compound; symmetry; functional; energy of formation [eV per atom]
ZrAgGa; Amm2; HSE06; -0.37
CsSrP; P4/nmm; r2SCAN; -0.91